NaSm3SiS7 (P63): theory against experiment

Density. Calculations give 4.74 g/cm³ with HSE06 and 4.71 g/cm³ with r2SCAN. Measurements give 4.935 g/cm³ (hexagonal, single crystal, calculated from cell, X-ray).